Simulation summary

According to r2SCAN ΔSCF on r2SCAN+rVV10 geometries, a surface Ta atom (bonded to 10 Ta, and to O and C of the adsorbate; level with the adsorbate-free surface's top heavy atom) beside reacted acetic acid (split into C2H3O (on Ta) and OH (on Ta)) on bare Ta(110) (coverage 0.81 per nm²) (remark: other products may be lower) has an EB(Ta 4f7/2) (EF = 0, calibrated to one experimental line) of 22.15 eV, a Ta 4f7/2 relative binding energy (substrate line set to zero) of 0.58 eV, an initial-state contribution to the substrate-referenced tantalum 4f7/2 binding-energy shift of 0.62 eV and a Ta 4f7/2 final-state shift vs. the substrate line of -0.04 eV.